Simulation summary

GaN (gallium(III) nitride), sulfur substitutional on nitrogen next to a manganese substitutional on gallium (S_{N}–Mn_{Ga}), charge +1, spin 2, about Cs symmetry, nucleus: Ga with 4 N at 1.93 to 1.96 Å, 2.95 Å from the atom with the most spin / hybrid DFT (HSE06) (remark: the isotropic part lacks core polarization) / smallest-magnitude principal value of the ⁶⁹Ga hyperfine tensor: 12.2 MHz / ⁶⁹Ga A-tensor eigenvalue of intermediate magnitude: 12.8 MHz / principal value of A(⁶⁹Ga) with the greatest magnitude: 15.3 MHz
a free-standing (100) film of 6 cation layers cut from rutile (P42/mnm) SnO2, 2×1 cell, with 2 NH3 taken up on each face per 30 Å² cell / r2SCAN+rVV10 (remark: not checked against measurements) / longitudinal surface stress along the 6.40 Å edge of the surface cell (negative if compressive): 1.19 N/m / surface stress σs perpendicular to the 6.40 Å cell vector (negative if compressive): -0.40 N/m / shear surface stress along the 6.40 Å cell edge (absolute value): 0.20 N/m
Al(acac)Cl adsorbed on Al-terminated NiAl(100), acac: acetylacetonate / optB88-vdW//rev-vdW-DF2 (remark: the same calculation in rev-vdW-DF2 missed its lab check) / energy of formation from Al(s), CH4(g), H2O(g), HCl(g) and H2(g): -1.17 eV
gas-phase reaction Hf(CH3O)(MeCp)2(CH3) + Si(O)(OSiH3)2 → Hf(OSi(OSiH3)2(cyclo[C(CH3)CHCHCHCH]))(CH3O)(MeCp)(CH3), second reactant: a molecular model of a silanone, which is an Si=O; surface modeled: silica / transition-state theory with Eckart tunneling on ωB97M-V//ωB97X-D3(BJ) (remark: not checked against measurements) / base-10 logarithm of the high-pressure-limit probability of reaction per collision at 100 °C: -8.1 / base-10 logarithm of the high-pressure-limit probability of reaction per collision at 200 °C: -7.8 / base-10 logarithm of the high-pressure-limit probability of reaction per collision at 300 °C: -7.5 / base-10 logarithm of the high-pressure-limit probability of reaction per collision at 400 °C: -7.4
bare θ-TaN(0001), ending in Ta, ordered monolayer of the amine C10H6F17N (R-NH2 → RNH2*, R = 1H,1H,2H,2H-perfluorodecyl), 3.84 molecules per nm², 2 per cell / r2SCAN+rVV10 on rev-vdW-DF2 geometries (remark: this kind of calculation missed its lab check; such changes were mostly too negative) / Φ_coated − Φ_uncoated: -1.19 eV
monoclinic HfO2 [P21/c], Nb on Hf's site next to Sn on Hf's site, charge -2, spin 1/2, about C1 symmetry, nucleus: Sn with 3 O at 2.15 to 2.25 Å, part of the defect, 3.22 Å from the atom with the most spin / hybrid DFT (HSE06) / Voronoi spin population of the atom: -0.003 electrons / spin-up minus spin-down s occupation in the atom's PAW sphere: -0.004 electrons
borophosphosilicate glass with three B and two P to 14 Si (modelled as Si28B6P4O75), reaction P=O + H2 → P(H)-OH of one molecule with one P=O bond, at one 1.46 Å bond picked as typical, with the attacked P bonded to 4 O, and the double bond's O to 1 P, in the product / r2SCAN+rVV10 (remark: the glass is a bond-switching model) / Bader effective charge of the P being attacked: 3.57 e / Bader atomic charge of O in the double bond: -1.38 e / atoms-in-molecules (AIM) net charge of the molecule's attacking hydrogen: -0.54 e / Bader charge of the transferred hydrogen: 0.64 e
bare Cu2O(111) surface, O atom (bonded to C, and to Cu of the surface) of intact adsorbed HCOOH, coverage 0.81 per nm² / r2SCAN on r2SCAN+rVV10 geometries (remark: another termination may be more stable; the surface is metastable, as it has a lower form; partly dissociated, with a bond stretched by over 18%; includes a rearrangement of the slab) / ground-state Bader charge of O: -1.21 e / Bader charge on core-ionised O, counting the hole's positive charge: -0.71 e / ΔN_Bader of the adsorbate (core-hole state minus ground state, overestimates charge transfer): 0.24
Nb4N3 [I4/mmm], Pd on Nb's site, the lowest of the inequivalent sites / DFT (r2SCAN) / QTAIM atomic charge q(Pd): -0.38 e / μ(Pd): 0 μ_B / relaxation volume: 2.5 Å3 / minimum Pd-N distance: 2.45 Å / minimum Pd-Nb distance: 2.64 Å
non-crystalline In–Ga–Zn oxide with [In]:[Ga]:[Zn] = 2:1:1, O atom (bonded to 1 In and 2 Ga; 3.02 Å from the defect) at an O vacancy (charge 0; the missing O was bonded to 3 In and 1 Zn; nearest metals In at 1.8 Å, Zn at 2.1 Å, In at 2.3 Å, In at 2.3 Å and Ga at 3.3 Å) / DFT (r2SCAN) (remark: such values missed their lab check; a learned potential made the glass; the sign means little, as η is near 1) / oxygen-17 quadrupolar coupling C_Q: -4.98 MHz / electric field gradient asymmetry parameter: 0.94
Pd [Fm-3m], F trapped at a vacancy, F next to 12 Pd / DFT (r2SCAN) (remark: run without spin, though r2SCAN would give the crystal moments) / minimum F-Pd distance: 2.52 Å / F–vacancy distance (vacancy on the nearest ideal Pd site): 0.33 Å
(10-10) slab in vacuum with 6 cation layers cleaved from bulk wurtzite GaN (space group P6_3mc), 2×1 cell, bare, doped with 1 Sc for Ga per 33 Å² cell, dopants in the middle layers / r2SCAN+rVV10 (remark: not checked against measurements) / solution energy (taking up rock-salt ScN and giving off wurtzite GaN): 1.076 eV per Sc / doping-induced change in vacuum-level offset (absolute value): 0.08 eV
P21/c-Hf0.5Zr0.5O2, clamped to the polar phase's (101) plane at -1% biaxial strain, in its own lowest orientation, one quasi-random Hf16Zr16O64 cell / DFT (PBEsol) (remark: not checked against measurements; the monoclinic phase is strongly distorted) / energy relative to the polar orthorhombic Pca2_1 film: 48.7 meV per formula unit
4H-carborundum [P63mc], vanadium substitutional on silicon next to a sulfur substitutional on carbon, 4H polytype, charge +1, spin 1, on the quasi-cubic site of C and the quasi-cubic site of Si, about C3v symmetry, nucleus: S with 3 Si at 2.18 Å and 1 V at 2.31 Å, part of the defect, 2.31 Å from the atom with the most spin / DD-PBE0 on HSE06 geometries (remark: the isotropic part lacks core polarization) / A_iso(³³S): -10.3 MHz / anisotropic ³³S hyperfine parameter b (A∥ = a + 2b): -0.31 MHz
reaction Ti(CH3CH(CH3)O)* → Ti* + CH3CH(CH3)O* on Si/Ti-terminated C54-TiSi2(131) (axes a < b < c) / harmonic transition-state theory on r2SCAN+rVV10//rev-vdW-DF2 (remark: the same calculation in rev-vdW-DF2 missed its lab check on barriers) / log10 of the forward rate coefficient in s⁻¹ at 200 °C: 4.9 / log10 of the forward rate coefficient in s⁻¹ at 300 °C: 6.3 / log10 of the forward rate coefficient in s⁻¹ at 400 °C: 7.3 / log10 of the site-normalized backward rate constant in s⁻¹ at unit coverages, 300 °C: 12.1
V2AlC (vanadium aluminium carbide) [P63/mmc], diffusion of interstitial boron, at the highest saddle for diffusion in three dimensions, B next to 2 C and 2 V / DFT (r2SCAN) / minimum B-C distance: 1.49 Å / minimum B-V distance: 1.86 Å / d(B–nearest ideal V site): 1.40 Å / site-to-site distance d for the B jump: 1.81 Å
HCOOH* → HCO* + OH* on the Ru(10-15) surface with 1.8 (EtCp) nm⁻² preadsorbed, 1.69 nm² cell / rev-vdW-DF2 (remark: this method missed its lab check on clean surfaces' barriers) / reverse reaction barrier with respect to separately adsorbed products: 1.28 eV
p(2×2) asymmetric-dimer phase of bare Ge(100), band of the antisymmetric deformation of CH3 bonded to Si (mixed with the umbrella of CH3 bonded to N; 6 modes per cell) at the reacting site after the step SiMe3(NMe2) → SiMe3* + NMe2*, 1.3 nm² cell / r2SCAN+rVV10 (remark: not checked against measurements; the product may have lower forms) / absolute IR intensity A per cell (E-field perpendicular to the surface): 4.6 km/mol
Hf(NH2)I(a) → Hf(NH2)(a) + I(a) on HfN(100)-Hf/N / rev-vdW-DF2 (remark: this method puts whole depositions too far uphill) / reaction energy for separately adsorbed reactants and products: 0.92 eV
amorphous Ga-Zn oxide (Ga:Zn = 2:1), O atom (bonded to 3 Ga; 3.62 Å from the defect) at an O vacancy with one H 3.0 Å away (charge -1; as H on metal; the missing O was bonded to 2 Ga and 2 Zn; the metals nearest to the vacant site are Ga at 1.1 Å, Ga at 1.7 Å, Zn at 2.5 Å, Ga at 3.2 Å and Zn at 3.4 Å) / DFT (r2SCAN) (remark: such values missed their lab check; a learned potential made the glass; metals trap two of the electrons; includes a lasting rearrangement of the glass) / oxygen-17 quadrupolar coupling C_Q: 6.19 MHz / electric field gradient asymmetry parameter: 0.09
Si2N2O in non-crystalline form, reaction Si-N + HCl → Si-Cl + H-N of one molecule with one Si-N bond, at one 1.72 Å bond picked as typical, with the attacked Si bonded to 4 N, and the leaving N to 3 Si at angles of 118° and 128° to the bond / PBE0-D3(BJ) on r2SCAN+rVV10 geometries (remark: a learned potential made the glass) / calculated Γ-point band gap of the cell before the molecule is introduced: 4.96 eV
amorphous In-Zn oxide (In:Zn = 2:1), O atom (bonded to 2 In and 2 Zn at 2.02 to 2.19 Å), defect-free, quenched sample 7 / r2SCAN with semicore states (remark: such values missed their lab check; a learned potential made the glass) / oxygen-17 quadrupolar coupling C_Q: -1.89 MHz
polar orthorhombic (Pca21) ZrO2 with Y on 3.12% of the cation sites, Gd on 3.12% of the cation sites and compensating vacancies on 1.56% of the O sites, stress-free, one quasi-random Zr30YGdO63 cell, lowest unconstrained path found for polarization reversal in 32 formula units / DFT (r2SCAN) (remark: not checked against measurements) / polarization switching barrier: 28.5 meV per formula unit
Si diffusion along the Σ5 (001) twist grain boundary in bcc W / DFT (r2SCAN) (remark: this method missed its lab check) / Si interstitial(cy) migration barrier along [310]: 1.89 eV / Si interstitial(cy) migration barrier along [-130]: 1.89 eV
Co (cobalt metal) [Fm-3m], complex of off-centre F_Co with one O interstitial, 108-site supercell, 3.79 Å apart, sharing 1 host neighbour, F beside 4 Co, O beside 6 Co / DFT (r2SCAN) (remark: not checked against measurements; r2SCAN overstates cobalt's moment; may include binding to the vacancy beside F; the interaction reaches far, so further shells and periodic images may matter) / binding energy (positive for attraction): -0.144 eV
Si(100)-(2×1), with one H on each dimer atom, band of the symmetric Si-C stretch of CH3 bonded to Si (mixed with the bend of SiH bonded to three Si; one mode per cell) at the reacting site after the step Si-H* + SiMe3Cl → Si-SiMe3* + HCl, 1.2 nm² cell / rev-vdW-DF2 (remark: the product may have lower forms) / mean internuclear distance r of the bonds taking part in the stretch: 1.885 Å
ZnO (zinc(II) oxide), ruthenium substitutional on zinc (Ru_{Zn}), net spin 4 μB at charge +2 and 5 μB at charge +1, in a metastable form at charge +2 / DFT (r2SCAN) (remark: from an extrapolated curve; such values missed their lab check) / reorganisation energy λ for q = +2, starting at the q = +1 equilibrium geometry: 1.23 eV / reorganisation energy λ for q = +1, starting at the q = +2 equilibrium geometry: 1.76 eV
surface of dried amorphous SiO2, with exposed Si atoms under strain and 1.4 free OH per square nanometre, C atom (bonded to N and 3 C; one of 2 alike) of intact adsorbed SiH2(NHtBu)2, coverage 0.69 per nm² / r2SCAN ΔSCF on r2SCAN+rVV10 geometries (remark: its lab check passed, but had no case like this; one small patch, and a learned potential made the glass; the surface is metastable, as it has a lower form) / C 1s core-level binding energy (CLBE, from the surface's pre-adsorption vacuum level, aligned to one measured peak): 292.43 eV
CH2 adsorbed on Ir(111) precovered with 1.9 (Cp) per nm², 1.61 nm² cell / rev-vdW-DF2 (remark: an adsorbed state may be short-lived; the layer has a lower arrangement that the search missed) / net charge of the adsorbed species by Bader analysis: -0.26 e / work function shift upon adsorption: -0.02 eV / wavenumber of the stiffest harmonic adsorbate mode: 2960 cm^-1
ferroelectric LN [R3c], argon interstitial (Ar_{i}) / hybrid DFT (HSE06) (remark: the guest may have taken a host atom's site) / closest argon–lithium distance, charge state +4: 2.26 Å / closest argon–lithium distance, charge state +2: 2.21 Å / closest argon–oxygen distance, charge state 0: 2.41 Å
wurtzite Zn0.67Mg0.33O(0001) sandwiched between short-circuited Zr(0001) electrodes, 8 cation planes thick, ordered alloy with zigzag chains of the rarer cation, hcp Zr strained to fit the film, single domain / HSE06 band edges on the r2SCAN+rVV10 line-up (remark: this method missed its lab check; an interface reacted; carriers spilled into the film in r2SCAN+rVV10, so barriers and fields reflect a pinned band edge, not the interface) / φBn at the interface where P points from the electrode into the film: -0.54 eV / n-type Schottky barrier with polarisation pointing towards the interface: 0.41 eV / EF − EV at the interface that the polarisation points away from: 3.97 eV / p-type Schottky barrier with polarisation pointing towards the interface: 3.02 eV
otherwise clean GaSb(110), reaction AsH2* → AsH* + H* (decomposition of an adsorbed fragment; the group's H moves to a surface Sb atom that is three or more bonds from its site, and its As atom bonds to a surface Ga atom that is two bonds from its site) at two bonded surface atoms (Ga-AsH2 and Sb-H), 1.58 nm² cell / HSE06-D3(BJ)//r2SCAN+rVV10 (remark: not checked against measurements; the surface rearranged as it relaxed) / reaction energy (ΔE_rxn): 1.39 eV / reaction energy to the product, at the best site found: 0.39 eV